DFT results

GGA-PBEsol run on rhombohedral Au-Zn compound AuZn (R-3m) finished: density of states within about 0.2 eV of the Fermi level = 0.304 states/eV per atom, mean Fermi velocity = 10.86 10⁵ m/s
GGA-PBE run on rhombohedral chromium molybdenum nitride (CrMoN2) (R-3m), on the lattice of TiMoN2 finished: density of states within about 0.2 eV of the Fermi level = 0.551 states/eV per atom, mean Fermi velocity = 3.924 10⁵ m/s, spin polarisation near the Fermi level = 35.06 %, largest spin moment on one atom = 2.822 μB
GGA-PBEsol run on tetragonal tungsten molybdenum oxide (WMoO6) (P4/mmm) (remark: doubtful) finished: density of states within about 0.2 eV of the Fermi level = 0.089 states/eV per atom
GGA-PBE run on tetragonal strontium hafnium manganese oxide (Sr2HfMnO6) (P4/mmm), +1.5% uniaxial strain along [100] (remark: not the ground state; doubtful) finished: density of states within about 0.2 eV of the Fermi level = 0.164 states/eV per atom, spin polarisation near the Fermi level = 81.46 %